crystal  symmetry  case  method  remark  result
DyPt3B  #99  mobile electrons  r²SCAN + spin-orbit coupling  The undoped crystal's own electrons and holes change the coefficient by 10 μV/K or more up to 10²¹ per cm³ at 300 K, up to 10²¹ at 600 K and up to 10²¹ at 900 K, and the second set's often at heavier doping and lower temperature too. Those values hang on the overlap, and on giving electrons and holes the same relaxation time. r2SCAN can close a real gap. In the DFT code and without spin-orbit coupling, HSE06 gives these bands no gap  maximum power factor per unit relaxation time (PF/τ) at 300 K 0.31 ×10¹⁰ W/(m K² s); maximum power factor per unit relaxation time (PF/τ) at 600 K 0.74 ×10¹⁰ W/(m K² s); maximum power factor per unit relaxation time (PF/τ) at 900 K 0.90 ×10¹⁰ W/(m K² s)
LaRh3Si2  #191  holes  r²SCAN + spin-orbit coupling  The undoped crystal's own electrons and holes change the coefficient by 10 μV/K or more up to 10²¹ per cm³ at 300 K, up to 10²¹ at 600 K and up to 10²¹ at 900 K, and the second set's often at heavier doping and lower temperature too. Those values, of which some even have their sign reversed, hang on the overlap, and on giving electrons and holes the same relaxation time  maximum power factor per unit relaxation time (PF/τ) at 300 K 0.31 ×10¹⁰ W/(m K² s); maximum power factor per unit relaxation time (PF/τ) at 600 K 0.19 ×10¹⁰ W/(m K² s)
CaBiO(CO3)F  #54  mobile electrons  HSE06 + spin-orbit coupling  -  maximum power factor per unit relaxation time (PF/τ) at 300 K 4.1 ×10¹⁰ W/(m K² s); maximum power factor per unit relaxation time (PF/τ) at 600 K 11 ×10¹⁰ W/(m K² s); maximum power factor per unit relaxation time (PF/τ) at 900 K 18 ×10¹⁰ W/(m K² s)
Zn3InGaO6  #160  holes  r²SCAN + spin-orbit coupling  -  maximum power factor per unit relaxation time (PF/τ) at 300 K 7.6 ×10¹⁰ W/(m K² s); maximum power factor per unit relaxation time (PF/τ) at 600 K 15 ×10¹⁰ W/(m K² s); maximum power factor per unit relaxation time (PF/τ) at 900 K 22 ×10¹⁰ W/(m K² s)